DFT results

Task: estimate the DFT-r2SCAN result for an O atom (bonded to 2 Ga and 1 Zn; 3.44 Å from the defect) at interstitial H (charge -1; as H on metal; nearest metals Ga at 1.6 Å, Zn at 1.9 Å, Ga at 3.0 Å, Ga at 3.3 Å and Ga at 3.6 Å) in amorphous Ga-Zn oxide (Ga:Zn = 2:1) (remark: not checked against measurements; a learned potential made the glass; usually not the lowest form at this charge; includes a lasting rearrangement of the glass; without the cell's charged background, about 0.2 eV higher per unit of positive charge; with the core hole its sign may differ).
Answer: O 1s BE shift (initial state only) vs. mean O BE of the defect-free film 0.25 eV and change in the atom's initial-state O 1s binding energy on introducing the defect 0.18 eV